Simulation summary

Within DFT (LDA), ordered W₀.₅Mo₀.₅Si₁.₂₅Ge₀.₇₅ (space group I4mm) (remark: doubtful: it includes the strain energy of another functional's geometry) is found to have an energy of mixing from WMoGe4 and WMoSi4 in the P4/mmm structure of 18.68 meV/atom.